Simulation summary

Compound & Symmetry & Method & Unscreened Drude plasma frequency ħω_p [eV] & Smallest principal value of unscreened ħω_p [eV] & Energy of the lowest plasmon mode [eV] & Opaque-surface solar absorptance α$_{sol}$ [%] & Luminous transmittance T$_{lum}$ for a 10 nm thin film [%] & Bandwidth of hyperbolic dispersion [eV] \\
\hline
Sr$_{3}$Zn$_{2}$Si$_{2}$ & C2/m, #12 & DFT-r2SCAN & 2.47 & 1.98 & 11.53 & 56 & 34 & 0.00 \\
Zr$_{2}$Ni$_{4}$ZnAl & P-3m1, #164 & DFT-r2SCAN & 4.46 & 4.18 & 14.72 & 44 & 29 & 0.00 \\